{"formula": "HfO2:(Al,W) in the polar Pca2₁ phase, on 6.25% and 3.12% of cation sites respectively", "case": "stress-free, one quasi-random Hf29Al2WO64 cell", "xc": "HSE06", "remark": "not checked against measurements", "cell length a [angstrom]": 5.288, "unit-cell parameter b [angstrom]": 5.000, "c-axis lattice constant [angstrom]": 5.048}
{"formula": "a-InGaO (In:Ga = 1:2)", "case": "O atom (bonded to 2 In and 1 Ga; 3.88 Å from the defect) at interstitial H (charge -1; as H on metal; nearest metals In at 1.8 Å, Ga at 1.9 Å, Ga at 2.6 Å, In at 2.7 Å and Ga at 3.2 Å)", "xc": "HSE06 on r²SCAN geometries", "remark": "such values missed their lab check; a learned potential made the glass; usually not the lowest form at this charge", "C_Q(¹⁷O) [MHz]": 6.45}
{"formula": "CH3NH_ad → CH3N_ad + H_ad on the (010) facet of ScSi terminated by both Sc and Si (axis lengths c < a < b)", "xc": "harmonic transition-state theory on optB88-vdW//rev-vdW-DF2", "remark": "the same calculation in rev-vdW-DF2 missed its lab check on barriers", "log10(kf/s⁻¹) at 200 °C": -2.5, "log10(kf/s⁻¹) at 300 °C": 0.1, "log10(kf/s⁻¹) at 400 °C": 2.0, "log10 of the backward rate constant in site⁻¹ s⁻¹ at 300 °C and unit coverages": 2.6}
{"formula": "wurtzite GaN", "sg": "P63mc", "case": "B on Ga's site next to interstitial N, charge +1, Cs symmetry, local vibrational mode: the highest of 8, mainly a stretch of N-N", "xc": "r2SCAN", "vibrational frequency in the harmonic approximation [cm^-1]": 1467, "localised-mode wavenumber in the harmonic approximation for ¹⁵N rather than ¹⁴N on the defect's N site [cm^-1]": 1441, "harmonic LVM frequency (¹⁵N instead of ¹⁴N on one atom 1.27 Å away from the defect nitrogen) [cm^-1]": 1443}